Computed values

Crystal, Symmetry, System, Method, Remark, Result, experiment
NaCdI₃, R3̄, -, r2SCAN, doubtful, hole effective mass (harmonic mean over directions) 1.044 mₑ, -
Mg3Cd3SSe5, P3m1, -, PBEsol, -, hole effective mass (harmonic mean over directions) 0.355 mₑ, -
ordered Pb₂ZnS₁.₅Te₁.₅, P3m1, 3 GPa, r2SCAN, -, hole effective mass (harmonic mean over directions) 0.353 mₑ, -
tin(II) oxide (SnO), Pmn2₁, "-1.5% biaxial strain in (100), no Poisson relaxation", TASK, -, hole effective mass (harmonic mean over directions) 0.747 mₑ, -
strontium fluorotitanate (SrTiF₆), R3̄m, -, LDA, -, hole effective mass (harmonic mean over directions) 2.793 mₑ; VRH shear modulus G 37.79 GPa; VRH Young's modulus 100.1 GPa; elastic tensor component C11 153.3 GPa; elastic tensor component C12 79.24 GPa, -
C₂₆H₁₀N₄O₄, P1̄, -, rVV10, doubtful, hole effective mass (harmonic mean over directions) 0.964 mₑ, -
C51H33Cl3O4S4, P1, at 2 GPa, LMBJ, -, hole effective mass (harmonic mean over directions) 4.275 mₑ, -
C26H8F4N4S2, P21/c, at 1 GPa, r2SCAN, doubtful: the result may have an error that comes from the set-up or the analysis, hole effective mass (harmonic mean over directions) 3.771 mₑ, -
Cs₂H₂Te, C2/c, "+2% biaxial strain in (010), no Poisson relaxation", MS-PBEl, doubtful, hole effective mass (harmonic mean over directions) 3.037 mₑ, -
MoSe2, P-6m2, -, r²SCAN+D3(BJ), -, hole effective mass (harmonic mean over directions) 1.021 mₑ, "MoSe2 (phase not stated): hole mass 0.67 m_e (monolayer, spin-resolved, lighter of two spin-split valence bands)"
CsRbSn₂O₃, R3̄m, "+3.6% shear, axes [11̄00] and [0001]", r2SCAN, -, hole effective mass (harmonic mean over directions) 0.263 mₑ; strain energy 1.581 meV/atom; tangential stress 0.561 GPa, -
CIP, Pmmn, -, TASK, -, hole effective mass (harmonic mean over directions) 2.156 mₑ, -
Zr₅SnN₈, F4̄3m, -, rev-vdW-DF2, doubtful, hole effective mass (harmonic mean over directions) 0.656 mₑ, -
Al4SnGeTe2, I-4, +2.4% uniaxial strain along [110], r2SCAN, -, hole effective mass (harmonic mean over directions) 0.223 mₑ; strain energy 3.782 meV/atom; applied uniaxial stress (σ > 0 for tension) 1.774 GPa, -
zinc-blende boron nitride, -, -, GFN1-xTB (tight binding), -, hole effective mass (harmonic mean over directions) 0.743 mₑ, -
AgMnZnAsTe₄, I4̄, -, BEEF-vdW, -, hole effective mass (harmonic mean over directions) 0.689 mₑ; largest on-site spin moment 4.202 Bohr magnetons, -
copper tantalum selenide (Cu₃TaSe₄), I4̄2m, -, LDA, -, hole effective mass (harmonic mean over directions) 0.614 mₑ, -
C10H8As3O6Nb, C2, -, rVV10, doubtful, hole effective mass (harmonic mean over directions) 5.829 mₑ, -
COTe, R3m, +2% uniaxial strain along [11-20], vdW-DF-cx, doubtful, hole effective mass (harmonic mean over directions) 1.614 mₑ, -
C6H12Se2, P-1, at 2 GPa, r²SCAN+D3(BJ), doubtful, hole effective mass (harmonic mean over directions) 3.311 mₑ, -
K₅AuBi₂, R3̄m, -, TASK, doubtful, hole effective mass (harmonic mean over directions) 1.106 mₑ, -
CsAgO₂, Pmmm, -, HSE06, doubtful, hole effective mass (harmonic mean over directions) 1.925 mₑ, -
Cu2SiSe3, Cc, -, PBEsol, -, hole effective mass (harmonic mean over directions) 0.160 mₑ; VRH shear modulus G 30.47 GPa; VRH Young's modulus 80.47 GPa; VRH Poisson's ratio 0.320; longitudinal wave speed cL in a polycrystal 4.648 km/s, -
Ba₂UCdO₆, Fm3̄m, -, mBJ, doubtful, hole effective mass (harmonic mean over directions) 1.200 mₑ, -
HgZrF₆, P3̄1c, -, SG4, doubtful: it relaxed to a cell whose proportions differ from the given one's by over 8%, hole effective mass (harmonic mean over directions) 1.748 mₑ, -
Mg₂CdI₆, C2/m, 8 GPa, rev-vdW-DF2, -, hole effective mass (harmonic mean over directions) 0.688 mₑ, -
TlInO2, Ima2, -, r2SCAN, -, hole effective mass (harmonic mean over directions) 1.088 mₑ, -
ZnBiAlSeTe₃, P1, -, PBEsol, doubtful, hole effective mass (harmonic mean over directions) 0.339 mₑ, -
MgBeZn₄S₆, Cm, -, GLLB-SC, -, hole effective mass (harmonic mean over directions) 0.625 mₑ, -
Pb5ZnSe3Te3, P3m1, -, PBEsol, doubtful: the gap is so narrow that the bands may be inverted, hole effective mass (harmonic mean over directions) 0.183 mₑ, -
C₄H₁₆Cl₆N₂Pt, Immm, 4 GPa, r²SCAN+D3(BJ), doubtful, hole effective mass (harmonic mean over directions) 3.602 mₑ, -
ZnCdTe2, P-4m2, -1.5% uniaxial strain along [110], r²SCAN-L, -, hole effective mass (harmonic mean over directions) 0.235 mₑ, -